[DFT-HSE06] ordered Hf0.5Zr0.5O2 in Pc, no. 7, titanium-for-hafnium substitution, net spin 0 μB at charge 0 and 1 μB at charge -1: (0/-) defect level above the top of the valence band = 3.70 eV, (0/-) defect level below the bottom of the conduction band = 1.91 eV
[rev-vdW-DF2//r2SCAN+rVV10] initially bare ZrN(100) after substitution of 7.2 N/nm² by O, removal of one surface atom as Zr(g), 0.84 nm² cell (remark: not checked against measurements; an upper bound): lowest-energy removal cost among the sites examined, any ligands taken off the surface = 7.33 eV
[DFT-r2SCAN] a-In-Ga-O (cation ratio In:Ga = 1:1), O atom (bonded to 1 In and 2 Ga; 2.36 Å from the defect) at an O vacancy holding one H (charge +1; as H on metal; the missing O was bonded to 2 In and 2 Ga; nearest metals Ga at 1.6 Å, In at 2.2 Å, In at 2.3 Å, Ga at 2.6 Å and Ga at 3.6 Å) (remark: such values missed their lab check; a learned potential made the glass): ¹⁷O quadrupolar coupling constant C_Q = 5.42 MHz, quadrupolar asymmetry parameter η_Q = 0.30
[PBE0-D3(BJ)//ωB97X-D3(BJ)] vapor-phase ligand metathesis of RhH(CO)4 with In(CH3)3 giving Rh(CH3)(CO)4 and InH(CH3)2 (remark: not checked against measurements; a far lower saddle may exist): enthalpy barrier at 298 K with respect to the free reactants on the singlet potential energy surface = 166.6 kJ mol⁻¹